r²SCAN+rVV10 with HSE06 band edges gives cubic C(110) deposited on HoNiSb(110) (remark: 4f levels left out) a valence band offset (film relative to the substrate) of -1.08 eV and a conduction band offset (film relative to the substrate) of 3.82 eV.
r²SCAN+rVV10 with HSE06 band edges predicts that MoSe2(0001) deposited on BaWO4(001) has a valence band offset (film relative to the substrate) of 2.68 eV and a conduction band offset (film relative to the substrate) of -2.14 eV.
r²SCAN+rVV10 with HSE06 band edges gives BP(110) deposited on hexagonal Si3N4(10-10) a valence band offset (film relative to the substrate) of 1.31 eV and a conduction band offset (film relative to the substrate) of -2.53 eV.
r²SCAN+rVV10 with HSE06 band edges gives P-3m1 CaI2(0001) on I-42d CuBSe2(103) a valence band offset (film relative to the substrate) of -1.64 eV and a conduction band offset (film relative to the substrate) of 0.291 eV.